Calculated properties

A Co-on-vanadium substitution (Co_V) (site 1 of 3) in pentavanadium octasulfide in C2/m (1 in 10) was studied in r2SCAN+rVV10, where its total magnetization of the cell equals 16 μ_B and its maximum atom-resolved spin moment equals 1.892 μ_B.
Within HSE06, ordered Sr₀.₅Ca₀.₅MoO₄ in I4̄ is found to have a heat of formation of -2.60 eV per atom.
the half-Heusler HfPtPb(110) surface (9.1 Å film) was studied in vdW-DF-C09 (remark: doubtful: it includes the strain energy of another functional's geometry), where its surface energy equals 1.82 J/m^2.
Within rVV10, BiIn₂Sb₃Te₉ in P1 is found to have a unit-cell parameter a of 4.401 Å, a lattice parameter b of 10.49 Å and a lattice constant c of 11.60 Å.
the Pt₂NiCuAl₆(112̄0) surface in P3m1 (4.1 Å film) was studied in r2SCAN, where its average nearest-neighbor distance ⟨d_NN⟩ equals 2.480 Å, its film thickness (nucleus to nucleus) equals 2.183 Å and its minimum interatomic distance equals 2.432 Å.
Within LDA, a Cd-on-Sn substitution (Cd_Sn) in Mn₃SnGe₂ in P6/mmm (1 in 6) is found to have a density of electronic states g(E) within roughly 0.4 eV on either side of the Fermi level of 0.850 states/eV per atom, a spin polarisation near the Fermi level of -1.07 %, a total magnetization of the cell of 33.98 μ_B and a maximum atom-resolved spin moment of 2.065 μ_B.
Within r2SCAN, the Nb₂Ru₃Al(110) surface in P4/mmm (8.7 Å film) is found to have a work function of 4.47 eV.
The neutral S vacancy (V_S) in CsScS₂ in R3̄m (28-atom cell, from the pure elements) was studied in PET-OMat-S (machine-learned potential), where its E_form equals 3.94 eV.
the HfTiNiSi₂(100) surface in I4̄m2 (3.8 Å film) was studied in HSE06, where its CBM depth below vacuum equals 3.16 eV.
Within PET-OMat-S+D3(BJ) (machine-learned potential), Au4ZnCdSi2Se8 in Pm is found to have a G_Hill of 8.51 GPa, an E_Hill of 23.73 GPa, a largest normal-mode wavenumber at the simulation cell's Brillouin-zone center of 416.1 1/cm, an energy of mixing ΔE_mix (reference states: Au₂CdSiSe₄ and Au₂ZnSiSe₄, both in space group Pmn21) of 1.688 meV per atom, a ν_H of 0.395 and a polycrystalline longitudinal sound velocity of 2.617 km s⁻¹.
Nb substituting for Ti (13-fold site) in Ti9In3O2 in P-3m1 (1 in 18) was studied in PBEsol, where its ΔE_sub equals 0.30 eV.
A neutral Ca self-interstitial (Caᵢ) in CaMn₂NAs in Cmcm (30-atom cell) was studied in r2SCAN, where its total magnetization of the cell equals 0.001 μ_B and its maximum atom-resolved spin moment equals 3.354 μ_B.
A Ni-on-Rh substitution (Ni_Rh) in Sc₄RhCo₂Zn in R3̄m (1 in 4) was studied in r2SCAN, where its density of electronic states g(E) within roughly 0.4 eV on either side of the Fermi level equals 0.580 states/eV per atom, its spin polarisation near the Fermi level equals -0.15 %, its total magnetization of the cell equals 4.03 μ_B and its maximum atom-resolved spin moment equals 1.360 μ_B.
Within r2SCAN, Pb substituting for Al (8-fold site) in Rh3CoAl4 in P4/mmm (1 in 16) (remark: doubtful) is found to have a total magnetization of the cell of 3.004 μ_B.
Within HISS, the YbIn₃(111) surface in Pm3̄m (10.5 Å film) (remark: doubtful: it includes the strain energy of another functional's geometry) is found to have a surface energy of 0.68 J/m^2.
Within r2SCAN, the RuIr₄Co₃(110) surface in P4/mmm (9.3 Å film) (remark: doubtful) is found to have a surface energy of 2.80 J/m^2.
Within r2SCAN, the neutral Cu vacancy (V_Cu) in CoCu₂Al₄ in R3̄m (28-atom cell) is found to have a density of electronic states g(E) within roughly 0.4 eV on either side of the Fermi level of 0.409 states/eV per atom, a spin polarisation near the Fermi level of -23.53 %, a total magnetization of the cell of 3.949 μ_B and a maximum atom-resolved spin moment of 1.128 μ_B.
NiSn in P6/mmm was studied in MACE-MPA-0 (machine-learned potential), where its heat of formation equals -0.24 eV per atom. In the lab, NiSn (phase not stated) shows a formation enthalpy of -62.7 kJ/mol (298 K).
The neutral Hf vacancy (V_Hf) (site 2 of 4) in ordered HfS₀.₂₅Se₁.₅Te₀.₂₅ in P3m1 (36-atom cell, from the pure elements) was studied in MS-PBEl (remark: doubtful: it includes the strain energy of another functional's geometry), where its E_form equals 7.43 eV.
A two-dimensional crystal of HfZrSnS₆ in R3 (2 layers) was studied in TASK, where its IP equals 7.11 eV.
A sheet of PtS2Cl2 in C2/m (2 layers) was studied in HSE06+D3, where its IP equals 7.40 eV.
Within r2SCAN+SOC, the (11-20) surface of Ti2CAs in R-3m (9.5 Å film) (remark: doubtful: it includes the strain energy of another functional's geometry) is found to have a surface energy of 1.91 J/m^2.
BaGaAl in P4/nmm was studied in PBEsol, where its lowest ω_opt(Γ) (< 0 if imaginary) equals 69.76 1/cm.
A Bi-on-P substitution (Bi_P) in Nb₅B₂P in Fmmm (1 in 4) was studied in r2SCAN+D3(BJ)-ATM+SOC (remark: doubtful: it includes the strain energy of another functional's geometry), where its ΔE_sub equals 4.54 eV.